| formula | space group | functional | result |
|---|---|---|---|
| orthorhombic Ca2Rh5Si4 | No. 69 | r²SCAN | ε_2^inter(3 eV) 8.3; ε_2^inter(5 eV) 6.2 |
| monoclinic La4PdIn | No. 15 | r²SCAN | ε_2^inter(0.5 eV) 86; ε_2^inter(0.75 eV) 61; ε_2^inter(1 eV) 51; ε_2^inter(1.25 eV) 38; ε_2^inter(1.5 eV) 28; ε_2^inter(2 eV) 21 |
| Ca2Ge3 | Cmcm | r²SCAN | ε_2^inter(0.5 eV) 23; ε_2^inter(0.75 eV) 19; ε_2^inter(1 eV) 19; ε_2^inter(1.25 eV) 20; ε_2^inter(1.5 eV) 20; ε_2^inter(2 eV) 15 |
| tetragonal La2Au4GaGe3 | No. 115 | r²SCAN | ε_2^inter(3 eV) 13; ε_2^inter(5 eV) 7.3 |
| NiPdAl2 | P4/mmm | r²SCAN | ε_2^inter(0.5 eV) 5.6; ε_2^inter(0.75 eV) 2.3; ε_2^inter(1 eV) 1.3; ε_2^inter(1.25 eV) 1.1; ε_2^inter(1.5 eV) 1.9; ε_2^inter(2 eV) 3.9 |
| rhombohedral Ni3Ge2 | No. 166 | r²SCAN | ε_2^inter(0.5 eV) 54; ε_2^inter(0.75 eV) 53; ε_2^inter(1 eV) 51; ε_2^inter(1.25 eV) 41; ε_2^inter(1.5 eV) 44; ε_2^inter(2 eV) 20 |
| LaCuAlGe2 | I-4m2 | r²SCAN | ε_2^inter(0.5 eV) 44; ε_2^inter(0.75 eV) 36; ε_2^inter(1 eV) 27; ε_2^inter(1.25 eV) 21; ε_2^inter(1.5 eV) 24; ε_2^inter(2 eV) 24 |
| orthorhombic Ba3Ga2Sn2 | No. 71 | r²SCAN | ε_2^inter(0.5 eV) 3.0; ε_2^inter(0.75 eV) 9.0; ε_2^inter(1 eV) 12; ε_2^inter(1.25 eV) 14; ε_2^inter(1.5 eV) 13; ε_2^inter(2 eV) 15 |
| tetragonal CoIr2Ga3 | No. 123 | r²SCAN | ε_2^inter(0.5 eV) 35; ε_2^inter(0.75 eV) 21; ε_2^inter(1 eV) 21; ε_2^inter(1.25 eV) 30; ε_2^inter(1.5 eV) 27; ε_2^inter(2 eV) 18 |
| tetragonal Ba2AgO2Cl2 | No. 139 | r²SCAN | ε_2^inter(3 eV) 0.34; ε_2^inter(5 eV) 0.55 |
| monoclinic BaMg9Zn3 | No. 12 | r²SCAN | ε_2^inter(3 eV) 6.4; ε_2^inter(5 eV) 1.6 |
| tetragonal SrMgZn3 | No. 131 | r²SCAN | ε_2^inter(0.5 eV) 58; ε_2^inter(0.75 eV) 27; ε_2^inter(1 eV) 22; ε_2^inter(1.25 eV) 17; ε_2^inter(1.5 eV) 14; ε_2^inter(2 eV) 13 |